Computed values

r2SCAN+rVV10 gives a C atom (bonded to H, 2 C and N; one of 2 alike) of intact adsorbed SiH3(NiPr2) on pristine (0001) facet of α-phase Al2O3 (at a coverage of 0.73/nm²) (remark: at best metastable, as a reacted form is lower) a C-H bond distance of 1.09 Å, a min. C-C bond distance of 1.52 Å, a largest bonded C–C distance of 1.53 Å, a C-N bond distance of 1.54 Å and a z − z(top heavy atom of the adsorbate-free surface) of 2.7 Å.
r2SCAN+rVV10 gives a C atom (in C9H17HfN2; bonded to 3 H and N; one of 4 alike) of the adsorbed product of the step O-H* + HfCp(NMe2)3 → O-Hf(C5H5)(NMe2)2* + HNMe2 on hydroxylated (-111) surface of monoclinic HfO2 with 2.3 terminal and 2.3 bridging OH groups per nm² (at a coverage of 0.76/nm²) (remark: the product may have lower forms) a C-H bond distance of 1.09 Å, a C-N bond distance of 1.48 Å and a z − z(top heavy atom of the adsorbate-free surface) of 1.2 Å.
r2SCAN+rVV10 gives a C atom (in C5H13O2Si; bonded to 2 H and 2 C) of the adsorbed product of the step O-H* + Si(nPr)(OMe)3 → O-Si(nPr)(OMe)2* + MeOH on non-crystalline SiO2 carrying 4.1 OH per nm² of surface (at a coverage of 0.69/nm²) (remark: one small patch, and a learned potential made the glass; the surface is metastable, as it has a lower form; the product may have lower forms) a C-H bond distance of 1.09 Å, a min. C-C bond distance of 1.52 Å, a largest bonded C–C distance of 1.54 Å and a z − z(top heavy atom of the adsorbate-free surface) of 2.6 Å.
r2SCAN+rVV10 gives a C atom (in C5H9N2, which has no bond to the surface; bonded to H and 2 N) of reacted 1,3-dimethylimidazol-2-ylidene (turned into C5H9N2 (with H from the slab, with no bond to the surface)) on Si(100)-(2×1), with one OH and one H on each dimer, and every OH on the same side of the row (coverage 0.85 per nm²) (remark: other products may be lower) a C-H bond distance of 1.12 Å, a minimum C–N bond length of 1.33 Å, a largest bonded C–N distance of 1.34 Å and a z − z(top heavy atom of the adsorbate-free surface) of 1.6 Å.
r2SCAN+rVV10 predicts that a C atom (in C14H17Ru; bonded to H and 2 C, and to Ru of the surface) of reacted Ru(EtCp)2 (split into C14H17Ru (on Al and Ru) and H (on Ru)) on bare, unpassivated (110) RuAl (at a coverage of 1.00/nm²) (remark: other products may be lower) has a C-H bond distance of 1.09 Å, a d_C-C of 1.47 Å, an adsorbate–substrate bond distance d(C–Ru) of 2.12 Å and a z − z(top heavy atom of the adsorbate-free surface) of 2.1 Å.
r2SCAN+rVV10 predicts that a C atom (bonded to 3 H and C; one of 6 alike) of gaseous tris(acetylacetonato)aluminium (Al(acac)3) (isolated gas-phase molecule) has a C-H bond distance of 1.09 Å and a d_C-C of 1.50 Å.
r2SCAN+rVV10 predicts that a C atom (in CH3; bonded to 3 H, and to Ge of the surface) of reacted InMe3 (split into C2H6In (on Ge) and CH3 (on Ge)) on bare Ge(100), with buckled dimers (p(2×2)) (coverage 0.78 per nm²) (remark: other products may be lower) has a C-H bond distance of 1.09 Å, an adsorbate–substrate bond distance d(C–Ge) of 1.97 Å and a z − z(top heavy atom of the adsorbate-free surface) of 1.4 Å.
r2SCAN+rVV10 gives a C atom (in C7H9Ru; bonded to 3 H and C) of the adsorbed product of the step Ru(EtCp)2 → Ru(EtCp)* + EtCp* on Ru(0001)-(2×2) with 0.25 ML of O in hcp sites (at a coverage of 0.99/nm²) (remark: the product may have lower forms) a C-H bond distance of 1.09 Å, a d_C-C of 1.53 Å and a z − z(top heavy atom of the adsorbate-free surface) of 2.6 Å.
r2SCAN+rVV10 predicts that a C atom (in C5H7O2; bonded to 3 H and C; one of 2 alike) of reacted acetylacetone (enol) (split into C5H7O2 (on Mg) and H (on O)) on bare, unpassivated (100) MgO (at a coverage of 0.71/nm²) (remark: other products may be lower) has a C-H bond distance of 1.09 Å, a d_C-C of 1.51 Å and a z − z(top heavy atom of the adsorbate-free surface) of 3.7 Å.
r2SCAN+rVV10 predicts that a C atom (in C9H17N2Zr; bonded to H, 2 C and Zr; one of 5 alike) of the adsorbed product of the step O-H* + ZrCp(NMe2)3 → O-Zr(C5H5)(NMe2)2* + HNMe2 on monoclinic ZrO2(-111) hydroxylated to 4.5 bridged OH groups/nm² (at a coverage of 0.75/nm²) (remark: the product may have lower forms) has a C-H bond distance of 1.08 Å, a min. C-C bond distance of 1.40 Å, a largest bonded C–C distance of 1.42 Å, a C-Zr bond distance of 2.61 Å and a z − z(top heavy atom of the adsorbate-free surface) of 3.3 Å.
r2SCAN+rVV10 gives a C atom (in CH3; bonded to 3 H, and to In of the surface) of reacted ZnMe2 (split into CH3Zn (on O) and CH3 (on In)) on bare amorphous InGaZnO4 (coverage 0.86 per nm²) (remark: one small patch, and a learned potential made the glass; other products may be lower) a C-H bond distance of 1.09 Å, an adsorbate–substrate bond distance d(C–In) of 2.14 Å and a z − z(top heavy atom of the adsorbate-free surface) of 1.0 Å.
r2SCAN+rVV10 gives a C atom (bonded to H and 2 C; one of 5 alike) of intact adsorbed aniline on CoSi2(111) (bare, Si-Co-Si termination) (at a coverage of 0.91/nm²) a C-H bond distance of 1.08 Å, a d_C-C of 1.39 Å and a z − z(top heavy atom of the adsorbate-free surface) of 3.6 Å.
r2SCAN+rVV10 gives a C atom (bonded to 3 H and C; C-C 1.52 Å; one of 3 alike) of gaseous (tert-butylimido)tris(ethylmethylamido)tantalum (Ta(NtBu)(NEtMe)3) (isolated gas-phase molecule) a C-H bond distance of 1.09 Å.
r2SCAN+rVV10 predicts that a C atom (bonded to 3 H and C; one of 2 alike) of intact adsorbed AlMe2(OiPr) on β-Si3N4(0001) with 6.0 NH2 and 6.0 NH per nm² (coverage 0.67 per nm²) has a C-H bond distance of 1.09 Å, a d_C-C of 1.52 Å and a z − z(top heavy atom of the adsorbate-free surface) of 2.2 Å.
r2SCAN+rVV10 gives a C atom (bonded to 3 H and C) of intact adsorbed EtCOOH on O(2×1)/Mo(110) with threefold-hollow adsorption at θ_O = 0.5 (at a coverage of 0.89/nm²) a C-H bond distance of 1.09 Å, a d_C-C of 1.54 Å and a z − z(top heavy atom of the adsorbate-free surface) of 2.8 Å.
r2SCAN+rVV10 predicts that a C atom (bonded to 3 H and C; one of 3 alike) of intact adsorbed AlEt3 on TiN(111), with a full layer of O in the places of the next N, and H on one O in three (coverage 1.08 per nm²) (remark: an idealized termination) has a C-H bond distance of 1.09 Å, a d_C-C of 1.54 Å and a z − z(top heavy atom of the adsorbate-free surface) of 2.9 Å.
r2SCAN+rVV10 gives a C atom (in C5H5Mg; bonded to H, 2 C and Mg; one of 5 alike) of reacted MgCp2 (split into C5H5Mg (on Rh) and C5H5 (on Rh)) on bare Rh(111) surface (at a coverage of 1.01/nm²) (remark: other products may be lower) a C-H bond distance of 1.08 Å, a d_C-C of 1.42 Å, a C-Mg bond distance of 2.34 Å and a z − z(top heavy atom of the adsorbate-free surface) of 4.2 Å.
r2SCAN+rVV10 predicts that a C atom (bonded to H and 2 C, and to 2 W of the surface; one of 2 alike) of intact adsorbed pyrrole on bare W(110) (coverage 0.88 per nm²) has a C-H bond distance of 1.08 Å, a min. C-C bond distance of 1.48 Å, a largest bonded C–C distance of 1.49 Å, a min. C-W bond length (to surface) of 2.38 Å, a longest C–W(surf) bond length of 2.45 Å and a z − z(top heavy atom of the adsorbate-free surface) of 2.1 Å.
r2SCAN+rVV10 predicts that a C atom (bonded to 3 H and Re) of gaseous methyltrioxorhenium (ReO3Me) (isolated gas-phase molecule) has a C-H bond distance of 1.09 Å and a C-Re bond distance of 2.07 Å.
r2SCAN+rVV10 gives a C atom (bonded to H, 2 C and Ir; one of 7 alike) of intact adsorbed (1,3-cyclohexadiene)(methylcyclopentadienyl)iridium on Ir(111), with a quarter layer of O in fcc hollows (2×2) (coverage 0.98 per nm²) a C-H bond distance of 1.08 Å, a min. C-C bond distance of 1.41 Å, a largest bonded C–C distance of 1.48 Å, a C-Ir bond distance of 2.20 Å and a z − z(top heavy atom of the adsorbate-free surface) of 1.8 Å.
r2SCAN+rVV10 predicts that a C atom (bonded to 3 H and Si; one of 3 alike) of intact adsorbed SiHMe3 on bare NiAl(110) (coverage 1.08 per nm²) has a C-H bond distance of 1.09 Å, a C-Si bond distance of 1.86 Å and a z − z(top heavy atom of the adsorbate-free surface) of 3.7 Å.
r2SCAN+rVV10 gives a C atom (bonded to H and 2 N) of intact adsorbed imidazole on bare Cu(111) (coverage 1.14 per nm²) a C-H bond distance of 1.08 Å, a minimum C–N bond length of 1.32 Å, a largest bonded C–N distance of 1.35 Å and a z − z(top heavy atom of the adsorbate-free surface) of 2.9 Å.
r2SCAN+rVV10 gives a C atom (bonded to 3 H and C; one of 2 alike) of gaseous ethane (C2H6) (isolated gas-phase molecule) a C-H bond distance of 1.09 Å and a d_C-C of 1.52 Å.
r2SCAN+rVV10 predicts that a C atom (in C9H24HfN3; bonded to 3 H and C; one of 3 alike) of the adsorbed product of the step Hf(NEtMe)4 → Hf(NEtMe)3* + NEtMe* on bare wurtzite ZnO(10-10) surface (at a coverage of 0.75/nm²) (remark: the product may have lower forms) has a C-H bond distance of 1.09 Å, a d_C-C of 1.52 Å and a z − z(top heavy atom of the adsorbate-free surface) of 4.0 Å.